First-principles data

* α-quartz silicon(IV) oxide, carbon-for-oxygen substitution complexed with a germanium-for-silicon substitution (C_{O}–Ge_{Si}), charge -1, spin 1/2, about C1 symmetry, nucleus: O with 2 Si at 1.59 to 1.63 Å, 2.76 Å from the atom with the most spin: PBEsol on HSE06 geometries isotropic hyperfine interaction with the oxygen-17 nucleus -7.03 MHz, uniaxial hyperfine constant b of the oxygen-17 nucleus (A∥ = a + 2b) -1.52 MHz, nuclear quadrupole coupling constant of ¹⁷O -4.86 MHz, local spin population from Voronoi analysis 0.010 electrons
* monoclinic HfO2 (space group P21/c), interstitial O, charge -1, spin 1/2, about C1 symmetry, nucleus: O with 2 O at 2.03 to 2.30 Å and 3 Hf at 2.10 to 2.35 Å, part of the defect and with the most spin: HSE06 (remark: this charge is never the stable one) isotropic hyperfine interaction with the oxygen-17 nucleus -55.6 MHz, uniaxial hyperfine constant b of the oxygen-17 nucleus (A∥ = a + 2b) -97.7 MHz, nuclear quadrupole coupling constant of ¹⁷O -8.84 MHz, EFG asymmetry parameter η 0.25, local spin population from Voronoi analysis 0.601 electrons, N_s↑ − N_s↓ in the atom's PAW sphere 0.011 electrons
* alpha-Al2O3 (space group R-3c), Sb on Al's site, charge -3, spin 1/2, about C1 symmetry, nucleus: O with 4 Al at 1.86 to 2.06 Å, 2.92 Å from the atom with the most spin: r2SCAN on HSE06 geometries (remark: this charge is never the stable one; in a test radical the isotropic part was over 25% off the all-electron value) isotropic hyperfine interaction with the oxygen-17 nucleus -42.4 MHz, uniaxial hyperfine constant b of the oxygen-17 nucleus (A∥ = a + 2b) -6.34 MHz
* hafnium zirconate (space group Pc, No. 7), silicon-for-hafnium substitution (Si_{Hf}), polar orthorhombic phase, Hf and Zr in alternate (001) planes, charge +1, spin 1/2, about C1 symmetry, nucleus: O with 2 Hf at 2.08 to 2.16 Å, 1 Zr at 2.21 Å and 1 O at 2.31 Å, 2.31 Å from the atom with the most spin: PBEsol on HSE06 geometries isotropic hyperfine interaction with the oxygen-17 nucleus -33.4 MHz, uniaxial hyperfine constant b of the oxygen-17 nucleus (A∥ = a + 2b) -48.2 MHz, nuclear quadrupole coupling constant of ¹⁷O -3.71 MHz, local spin population from Voronoi analysis 0.308 electrons
* beta-gallium sesquioxide (space group C2/m, No. 12), aluminum-for-gallium substitution complexed with interstitial oxygen (Al_{Ga}–O_{i}), charge +1, spin 1/2, on the Ga site with 6 O at a mean 2.00 Å, about C1 symmetry, nucleus: O with 3 Ga at 1.89 to 2.09 Å and 1 Al at 1.96 Å, 2.54 Å from the atom with the most spin: PBEsol on HSE06 geometries isotropic hyperfine interaction with the oxygen-17 nucleus -2.08 MHz, uniaxial hyperfine constant b of the oxygen-17 nucleus (A∥ = a + 2b) -3.38 MHz, nuclear quadrupole coupling constant of ¹⁷O -2.80 MHz, local spin population from Voronoi analysis 0.018 electrons
* wurtzite zinc monoxide, indium-for-zinc substitution complexed with a zinc-site vacancy (In_{Zn}–V_{Zn}), charge +1, spin 1, about Cs symmetry, nucleus: O with 3 Zn at 1.91 to 1.94 Å, 3.56 Å from the atom with the most spin: HSE06 isotropic hyperfine interaction with the oxygen-17 nucleus -2.16 MHz, uniaxial hyperfine constant b of the oxygen-17 nucleus (A∥ = a + 2b) -1.83 MHz, nuclear quadrupole coupling constant of ¹⁷O 3.25 MHz, EFG asymmetry parameter η 0.03, local spin population from Voronoi analysis 0.022 electrons, N_s↑ − N_s↓ in the atom's PAW sphere 0.001 electrons